Q: What does r2SCAN molecular dynamics give for the recoil ejection of O from the surface of Si0.5Ge0.5(100)-(2×1), with one H on each dimer atom, then modified (added O: 3.3 per nm²) (kick along the outward normal to the O atom, which has 2 O-Si bonds to the surface and lies 1.36 Å below the highest atom, 1.22 nm² cell at 0 K, one trajectory after a recoil of 12.35 eV)?
A: The max. O restoring force is 5.99 eV/Å, the height gained by the oxygen atom at the force maximum is 0.89 Å, the exit angle relative to the surface normal as the oxygen breaks free is 55 deg, the kinetic energy of the outgoing oxygen atom transverse to the surface normal as it comes free is 0.96 eV, the slab kinetic energy as the O atom clears the surface is 1.64 eV and the largest slab-atom displacement at the moment the ejected O comes clear is 1.00 Å.

Task: estimate the harmonic transition-state theory on RPBE//rev-vdW-DF2 result for the reaction Ni(iPr-amd)2* + H* → Ni(iPr-amd)* + HiPr-amd* on Al-terminated Ni2Al3(10-11) (HiPr-amd: N,N'-diisopropylacetamidine, iPr-amd: N,N'-diisopropylacetamidinate) (remark: the barrier may be far too high, as the path may not begin at the reactant's lowest pose).
Answer: log10 of the forward rate coefficient in s⁻¹ per surface site at 200 °C, for unit coverages of the reactants -3.2, log10 of the forward rate coefficient in s⁻¹ per surface site at 300 °C, for unit coverages of the reactants -0.2, log10 of the forward rate coefficient in s⁻¹ per surface site at 400 °C, for unit coverages of the reactants 1.8 and log10 of the reverse rate coefficient in s⁻¹ per surface site at 300 °C, for unit coverages of the reacting species -7.7

Q: What does DFT (r2SCAN) give for an In atom (bonded to 5 O and 1 H; to 6 O without the defect; 2.07 Å from the defect) at interstitial H (charge -1; as H on metal; nearest metals Ga at 1.6 Å, In at 2.1 Å, In at 2.6 Å, In at 3.2 Å and In at 3.5 Å) in amorphous indium gallium oxide with an atomic In:Ga ratio of 2:1 (remark: such values missed their lab check, which had only other elements; a learned potential made the glass; usually not the lowest form at this charge; the sign means little, as η is near 1)?
A: The quadrupole coupling constant C_Q of ¹¹⁵In is 245 MHz and the EFG asymmetry parameter η is 0.98.

Task: estimate the DFT (r2SCAN) result for one impact of a neutral 25 eV Ar atom on initially bare TiN(100), after 11.2 exchanges per nm² of N for 2 O (incident along the normal, on a line that passes 1.72 Å from O 0.4 Å above the top and 1.61 Å from O 0.2 Å above the top, slab at 0 K, at the moment of the greatest force on the projectile) (remark: not checked against measurements; one trajectory, not a mean).
Answer: PE vs. resting slab + distant projectile 13.29 eV

Q: What does TASK give for an O vacancy near the a-HfO2/monolayer-WS2 interface (3.0 Å deep in the a-HfO2 layer measured from interface 2, bonded to 4 Hf) (remark: one site in one model; one charge is only metastable; a nearby site is lower; a lower state of another sort isn't counted; a lower structure may be missing; the same calculation in HSE06 missed its lab check)?
A: The E(+2/+1) − Ev, 1L-WS2 is 2.32 eV.

Q: What does r2SCAN on HSE06 geometries give for Re on Al's site in α-Al2O3 (space group R-3c) (charge -1, spin 1/2, about C1 symmetry, nucleus: Re with 6 O at 2.08 to 2.13 Å, part of the defect and with the most spin)?
A: The N↑ − N↓ in the atom's Voronoi cell is 0.771 electrons.

Q: What does PBEsol on r2SCAN geometries give for vacancy-mediated Ti self-diffusion in TiC (space group Fm-3m) (native-atom diffusion, not impurity diffusion) (remark: not checked against measurements; a lower path may be missing; activation energies built on it missed their lab check)?
A: The 3D migration barrier is 4.90 eV.

Task: estimate the DD-RSH-CAM result for N on S's site in Zn4SeS3 (space group P-43m) (an ordered alloy) (remark: not converged with the cell's size; this method missed its lab check).
Answer: acceptor ionization energy (1−/0) 0.60 eV and Ec − ε(1−/0) 3.10 eV

Task: estimate the hybrid DFT (HSE06) result for the Fe–N complex (Fe_Ga–N_O) in β-Ga2O3 (space group C2/m) (charge +1, spin 5/2, on the Ga site with 6 O at a mean 2.00 Å and the O site with 3 Ga at a mean 1.87 Å, about Cs symmetry, nucleus: O with 3 Ga at 1.82 to 2.06 Å and 1 Fe at 2.13 Å, 2.13 Å from the atom with the most spin, mean of 2 alike).
Answer: p-orbital spin population in the atom's PAW sphere 0.054 electrons

Task: estimate the hybrid DFT (HSE06) result for the Ge–N complex (Ge_Si–N_i) in diamond cubic Si (overall spin moment 0 μB when the defect charge is +1, 1 μB when it is 0) (remark: such values missed their lab check).
Answer: lattice relaxation energy in charge state +1, starting from the relaxed structure of charge state 0 0.19 eV, mean number of phonons emitted (Huang–Rhys factor) on relaxing in charge state +1 from the charge 0 geometry 10, ħΩ (charge +1, +1/0 configuration coordinate) 18 meV, lattice relaxation energy in charge state 0, starting from the relaxed structure of charge state +1 0.10 eV, mean number of phonons emitted (Huang–Rhys factor) on relaxing in charge state 0 from the charge +1 geometry 4.8 and ħΩ (charge 0, +1/0 configuration coordinate) 22 meV

Task: estimate the RPBE//rev-vdW-DF2 result for the reaction Mo(acac)3* → Mo(CH3C(O)CC(CH3)O)(acac)2* + H* on Mo(110) precovered with 14.3 Zn per nm² (1.75 nm² cell, acac: acetylacetonate) (remark: the reactant is unbound in this method, so this means little).
Answer: barrier height from the adsorbed reactant to the transition state 3.12 eV

Task: estimate the hybrid DFT (HSE06) result for a Si dangling bond (backed by three C) near the interface of SiO2 on the polar faces of 4H-SiC (model 3) (0.6 Å into the 4H-SiC from interface 1, the Si face, (0001), of 4H-SiC against SiO2, total charge 0, reaction: Si• + H2O → Si-OH + H) (remark: one path at one site in one model; the released atom ends up bonded, not free; the top is that of the reactants' approach, before the bond breaks; not checked against measurements).
Answer: activation barrier in the forward direction 0.15 eV and reverse energy barrier 2.44 eV

Task: estimate the hybrid DFT (HSE06) result for an O vacancy in amorphous In-Zn oxide (In:Zn = 5:1) (mean over 4 sites with 3 In + 1 Zn around the O site, Fermi level at the conduction band minimum, against ½O2) (remark: a learned potential made the glass; not checked against measurements).
Answer: E_f (q = +2) 1.53 eV

Q: What does DFT (r2SCAN) give for the N–Zn complex (N_O–Zn_Cu) in cuprite (Cu2O) (charge 0, C3v symmetry, local vibrational mode: the highest of 2, mainly a stretch of Zn-N) (remark: its lab check passed, but had no case like this)?
A: The harmonic wavenumber shift Δν for ¹⁵N-for-¹⁴N substitution at the defect's nitrogen atom is -15.3 1/cm.

Task: estimate the DFT-PBEsol result for Zn5 cluster adsorbed on clean MgO(100) (best structure from the search, no reaction with the substrate) (remark: the same calculation in r2SCAN+rVV10 missed its lab check; a larger cell may hold a lower, longer shape).
Answer: cluster binding energy per atom vs. separated adatoms on the surface (positive = bound) 0.36 eV, ΔE for detaching one adatom to infinite separation on the surface 0.35 eV, formation energy per atom with respect to bulk metal 1.03 eV, cluster binding energy per atom with respect to atoms in vacuum (> 0 if bound) 0.55 eV and energy cost of dividing into two surface-bound clusters with 3 and 2 atoms 1.00 eV

Q: What does r2SCAN+rVV10 with HSE06 band edges give for interstitial Ag (Ag_i) in orthorhombic Sb2Se3 (remark: a lower state may be missing)?
A: The lower end of the stable charge-state range is -1 e.

Q: What does RPBE on r2SCAN+rVV10 geometries give for Hf (single atom) / free-standing pristine 1L 1T-PtS2 (remark: the same calculation in r2SCAN+rVV10 missed its lab check; at its deepest site the atom has taken the place of one Pt, which it pushed off)?
A: The binding energy at the most stable site, relative to the free atom (positive = bound) is 7.38 eV.

Task: estimate the DFT (r2SCAN) result for an O atom (bonded to 1 In and 3 Zn at 1.93 to 2.15 Å) in amorphous indium zinc oxide with an atomic In:Zn ratio of 1:1 (defect-free quenched configuration #7) (remark: such values missed their lab check; a learned potential made the glass).
Answer: ¹⁷O NMR quadrupolar coupling parameter C_Q -1.96 MHz and EFG asymmetry parameter η 0.57

Task: estimate the PBEsol ΔSCF on r2SCAN+rVV10 geometries result for a Cl atom (bonded to 2 Zn of the surface; Cl-surface Zn 2.20 to 2.52 Å) of the adsorbed product of the step TiCl3* → TiCl2* + Cl* (earlier: TiCl4 dissociates at its bond to Cl) on clean wz-ZnO(10-10) surface (θ = 0.75 nm⁻²) (remark: not checked against measurements; the product may have lower forms).
Answer: Cl 2p3/2 XPS chemical shift referenced to the Cl atom bonded to Ti in the free TiCl4 molecule -2.11 eV

Q: What does HSE06-D3(BJ)//r2SCAN+rVV10 give for the etch step (*O)3Si(OH) + HF(g) → (*O)3SiF + H2O(g) (HF replacing OH) on amorphous SiO2 with 1.4 free OH per nm² (at the Si that starts bonded to O at 1.62, O at 1.64, O at 1.64 and O at 1.66 Å, whose 1.62 Å bond breaks, 1.45 nm² cell) (remark: r2SCAN+rVV10 missed its lab check on barriers; one patch of a glass that a learned potential made; one site of one small amorphous model; other bonds change too; the surface is metastable, as it has a lower form)?
A: The energy barrier from the adsorbed reactants to the transition state is 1.28 eV.

Q: What does rev-vdW-DF2 give for an ordered monolayer of the thiol C12H26S (R-SH → RS* + ½ H2, R = dodecyl) on adsorbate-free RuAl(110) (5.32 molecules/nm², 2 per cell) (remark: this kind of calculation missed its lab check; r2SCAN+rVV10's magnetism here may be an artefact; such changes were mostly too negative)?
A: The ΔΦ is -1.44 eV.

Task: estimate the HSE06-D3(BJ)//r2SCAN+rVV10 result for a neutral O atom on P's site in H-capped GaP(001)-2×2 (one hydrogen atom per dimer, 1.18 nm² surface cell) (remark: r2SCAN+rVV10 missed its lab check; includes a rearrangement of the surface; the dopant has lost some of that site's bonds).
Answer: segregation energy from the ninth atomic layer to the top atomic layer (a covered site) (negative if favourable) -1.51 eV, segregation energy from the ninth atomic layer to the top atomic layer (a threefold site next to one anion) (negative if favourable) -0.96 eV and layer-9-to-layer-5 segregation energy, counting atomic layers (negative means favourable) -0.27 eV

Task: estimate the transition-state theory with Eckart tunneling on CCSD(T)//ωB97X-D3(BJ) result for the formation of Mo(OH)(SH)Cl4 from MoOCl4 and H2S via gas-phase addition (remark: not checked against measurements; may be far slower at low pressure; its basis overbinds saddles with such heavy atoms, so the barrier is probably too low).
Answer: log10 k_HPL at 100 °C (k in cm³/molecule/s) -32.3, log10 k_HPL at 200 °C (k in cm³/molecule/s) -28.4, log10 k_HPL at 300 °C (k in cm³/molecule/s) -25.7 and log10 k_HPL at 400 °C (k in cm³/molecule/s) -23.9

Task: estimate the r2SCAN on HSE06 geometries result for the Mn–Be complex (Mn_Ga–Be_i) in alpha-GaN (charge +1, spin 5/2, about Cs symmetry, nucleus: Ga with 4 N at 1.91 to 2.00 Å and 1 Be at 2.61 Å, 3.49 Å from the atom with the most spin, mean of 2 alike).
Answer: ⁶⁹Ga quadrupole coupling constant 20.9 MHz and N↑ − N↓ in the atom's Voronoi cell 0.007 electrons

Q: What does DFT (r2SCAN) give for layered hexagonal (held flat) BeO with Mg on 50% of the cation sites (stress-free, one quasi-random Be24Mg24O48 cell) (remark: not checked against measurements)?
A: The unit-cell parameter a is 3.098 Å and the unit-cell parameter c is 4.455 Å.

Q: What does TASK give for interstitial O near the interface of amorphous HfO2 on amorphous SiO2 (1.0 Å into the amorphous HfO2 from interface 2, bonded to 2 Hf + 1 O at charge +2, bonded to 2 Hf + 1 Si at charge -2) (remark: one site in one model; a metastable level in HSE06; the glass itself may hold the carrier; the same calculation in HSE06 missed its lab check)?
A: The ε(+2/+1) − E_VBM, a-HfO2 is 0.71 eV.

Task: estimate the rev-vdW-DF2//r2SCAN+rVV10 result for the reaction Cl(g) → Cl(surface) on Ru(10-10) surface carrying 2.2 adsorbed chlorine atoms per nm², with no termination before adsorption (A = 0.92 nm² per surface cell) (remark: r2SCAN+rVV10 missed its lab check; its electronic state is in doubt; r2SCAN+rVV10's magnetism here may be an artefact).
Answer: ΔEr averaged over coverage from 0 to this value -4.04 eV

Task: estimate the DFT (r2SCAN) result for a Ga atom (bonded to 4 O; 2.52 Å from the defect) at an O vacancy holding one H (charge -1; as H on metal; the missing O was bonded to 4 Zn; nearest metals Zn at 1.6 Å, Zn at 1.8 Å, Zn at 1.8 Å, Zn at 2.3 Å and Zn at 3.1 Å) in a-InGaZnO (In:Ga:Zn = 1:3:6) (remark: not checked against measurements; a learned potential made the glass; metals trap two of the electrons, and in HSE06 such forms are almost never as stable as charge +1; without the cell's charged background, about 0.2 eV higher per unit of positive charge; with the core hole its sign may differ).
Answer: initial-state contribution to the Ga 1s binding energy shift from the average over Ga atoms in the defect-free film -0.38 eV and initial-state Ga 1s core-level shift (CLS) from the same atom's binding energy in the pristine structure -0.11 eV

Q: What does binary-encounter-Bethe (BEB) theory on G0W0 levels//ωB97X-D3(BJ) give for gaseous SO3 (name: sulfur trioxide) (remark: not checked against measurements)?
A: The σ_ion (total, electron impact, 15 eV) is 0.125 Å², the σ_ion (total, electron impact, 20 eV) is 1.11 Å², the σ_ion (total, electron impact, 30 eV) is 3.21 Å², the σ_ion (total, electron impact, 50 eV) is 5.41 Å², the σ_ion (total, electron impact, 70 eV) is 6.25 Å² and the σ_ion (total, electron impact, 100 eV) is 6.53 Å².

Task: estimate the optB88-vdW//rev-vdW-DF2 result for AlH(acac)(ads) → AlH(ads) + acac(ads) on Pt(111) (acac: acetylacetonate) (remark: this method puts whole depositions too far uphill; a pose with a barely broken bond is lower).
Answer: reaction energy with each species adsorbed separately 1.31 eV

Task: estimate the DD-r2SCAN + one-dimensional multiphonon theory with HSE06 coupling result for the Hf–F complex (Hf_In–F_i) in InGaZnO4 (space group P2/m) (cation-ordered model, 6-fold O-coordinated In site, mean neighbour distance 2.19 Å, spin moment 1 μB at charge +1 and 0 μB at charge 0, higher-energy local minimum at charge 0) (remark: other routes probably dominate; such values missed their lab check badly, and real capture can be far faster).
Answer: direct non-radiative multiphonon capture cross-section for electrons at room temperature, defect initially in charge state +1 2.3e-16 cm²

Q: What does DFT (r2SCAN) give for one impact of a neutral 25 eV Ne atom on free sheet of graphene (incident along the normal, aimed at a point 0.1 Å from the highest C atom, on a line that passes 0.10 Å from C at the top and 1.36 Å from C at the top, slab at 0 K, at the moment of the greatest force on the projectile) (remark: not checked against measurements; one trajectory, not a mean)?
A: The PE vs. resting slab + distant projectile is 15.35 eV.